{"formula": "ordered TaAs0.5P0.5", "sg": "Imm2", "case": "superlattice, 3/3 stacking", "xc": "r2SCAN meta-GGA", "mean bond length at the As site for 6-fold coordination [Å]": 2.600}
{"formula": "Y3PSbAs", "sg": "Pmmn", "case": "superlattice, 2/2 stacking", "xc": "r2SCAN meta-GGA", "mean bond length at the As site for 6-fold coordination [Å]": 2.917}